First-principles data

Formula  Case  Method  Remark  Ta 4f7/2 BE (vs. E$_{F}$, one-point calibration to experiment) [eV]  Ta 4f7/2 chemical shift referenced to the substrate's own Ta 4f7/2 line [eV]
adsorbate-free Ta (110) facet  surface Ta atom (bonded to 10 Ta, and to 2 C and Hf of the adsorbate; 0.1 Å above the adsorbate-free surface's top heavy atom) beside intact adsorbed HfCp(NMe2)3, coverage 0.81 per nm²  RPBE ΔSCF on r2SCAN+rVV10 geometries  its lab check passed, but had no case like this; partly dissociated, with a bond stretched by over 18%  21.99  0.42